With LDA, we obtain for Mo3SeS5 (Cm) (remark: doubtful: it includes the strain energy of another functional's geometry) an alloy formation enthalpy from the R3m parent compounds MoSe2 and MoS2 of -0.549 meV atom⁻¹.